At the PBE level, ZB GaAs ((001)-plane biaxial strain: +2%) shows an energy relative to the unstrained cell of 5.780 meV/atom and a mean in-plane stress, positive in tension of 1.903 GPa.
According to MACE-MPA-0 (machine-learned potential), VMnN₂ (R3̄m) (uniaxial strain ∥ [112̄0]: -2%) has an energy relative to the unstrained cell of 1.852 meV/atom and a uniaxial stress, positive in tension of -3.653 GPa.